compound	functional	remark	result
Sb(0001)/LaOBr(001) (matlockite structure)	r2SCAN+rVV10 with HSE06 band edges	-	electron barrier 1.76 eV
Fm-3m CaTe(100)/Pmn21 Te2SO7(010)	r2SCAN+rVV10 with HSE06 band edges	-	valence offset (film less substrate) 4.55 eV; conduction offset (film less substrate) 1.75 eV
F-43m GaP(110)/Pnnm RuSb2(110) interface	r2SCAN+rVV10	-	work of separation 0.772 J/m²; shortest distance across 2.49 Å; interface dipole 0.528 eV
Fm-3m Cu(100)/I4/m XeIF7(001) contact	r2SCAN+rVV10 with HSE06 band edges	this method failed a lab check: a barrier's change between two metals on one substrate	electron barrier 1.30 eV; hole barrier 3.39 eV
R-3m NaScO2(0001)/Fd-3m Si(100), coincidence cell 2	r2SCAN+rVV10 with HSE06 band edges	-	valence offset (film less substrate) -0.459 eV; conduction offset (film less substrate) 4.21 eV
P213 CoSi(100)/Pna21 ZnCl2(010) contact	r2SCAN+rVV10 with HSE06 band edges	this method failed a lab check: a barrier's change between two metals on one substrate	electron barrier 2.09 eV; hole barrier 3.48 eV
P21/m Ta2Se3(10-1) on I4/mmm Bi2O2Se(103)	r2SCAN+rVV10	-	shortest distance across 1.92 Å; interface dipole 0.654 eV
1L HfS2/ZrSiS	r2SCAN+rVV10 with HSE06 band edges	this method failed a lab check: a barrier's change between two contacts, against spectra	electron barrier 0.274 eV; hole barrier 1.78 eV
P213 CoSi(110)/P4/nmm BaHBr(001) interface, coincidence cell 2	r2SCAN+rVV10	this method failed a lab check: work of separation	work of separation 0.274 J/m²
Pnma Sb2Se3(100)/Pnnm FeP2(101) interface	r2SCAN+rVV10	-	work of separation 0.777 J/m²; shortest distance across 2.36 Å; interface dipole -0.499 eV
YOBr on WSTe	r2SCAN+rVV10 with HSE06 band edges	this method failed a lab check: barrier for holes	hole barrier from the lower sheet into the upper 3.46 eV
Pm-3m LaSn3(110) on P63/mcm Zr5Ge3(10-10)	r2SCAN+rVV10	-	work of separation 2.60 J/m²; shortest distance across 2.67 Å; contact potential 0.714 eV
R-3m Ti5Al2C3(0001)/R-3m CdCN2(01-12) interface	r2SCAN+rVV10	this method failed a lab check: work of separation	work of separation 3.39 J/m²
I41/amd Sn(110)/Cmcm NbB(010) interface, coincidence cell 3	r2SCAN+rVV10	-	work of separation 3.34 J/m²; shortest distance across 2.81 Å; contact potential 0.433 eV
Fm-3m NdTe(100)/I-42d CuInTe2(001) contact	r2SCAN+rVV10 with HSE06 band edges	this method failed a lab check: a barrier's change between two metals on one substrate; 4f levels left out	electron barrier 0.689 eV; hole barrier 0.142 eV
Cu3Au(111)/ZrO2(100) (polar orthorhombic hafnia structure)	r2SCAN+rVV10 with HSE06 band edges	-	electron barrier 1.51 eV